Computed values

According to r²SCAN+rVV10, Cu2HgSiTe2Se2 (space group Fmm2) has an elastic constant C44 of 31.7 GPa, an elastic constant C55 of 29.9 GPa and an elastic constant C66 of 15.6 GPa. According to r²SCAN+U, KPuGeO5 (space group C2/c) has a volume per atom of 15.5 Å3/atom. According to DFT (r2SCAN), V₃PtC (space group Imma, No. 74) has an orbital-resolved DOS at E_F for V 3d (eV⁻¹ per V atom) of 0.47, an orbital-resolved DOS at E_F for Pt 5d (eV⁻¹ per Pt atom) of 0.17 and an orbital-resolved DOS at E_F for C 2p (eV⁻¹ per C atom) of 0.031. At the DFT (r2SCAN) level, FePd₅Zn₄ (space group P4/mmm, No. 123) shows a fractional change in magnetic moment per fractional change in volume of 0.28 and a bulk modulus of 160 GPa.